intermetallic Fe7Al (space group Im-3m, cubic) by r2SCAN → modulus of rigidity (G) 88 GPa, E-modulus 225 GPa
intermetallic ScNi5 (space group P6/mmm, hexagonal) by r2SCAN → modulus of rigidity (G) 86 GPa, E-modulus 221 GPa
Li2BeF4 (dilithium tetrafluoroberyllate) (space group Fd-3m, cubic) by r2SCAN → modulus of rigidity (G) 56 GPa, E-modulus 139 GPa
Ag4Cu5O10 (silver copper oxide) (space group P-1, triclinic) by r2SCAN → modulus of rigidity (G) 15 GPa, E-modulus 43 GPa